[r²SCAN] tetragonal Ce2CuO4 in I4/mmm: magnetic moment per atom = 0.20 μ_B/atom